Computed values

According to r2SCAN+rVV10, the point defect Li<sub>i</sub> in orthorhombic GeAsSe (space group Pnna) (remark: this charge state isn't settled) has a r<sub>min</sub>(Li–Se), charge state q = +1 of 2.52 Å and a r<sub>min</sub>(Li–Se), charge state q = -1 of 2.53 Å.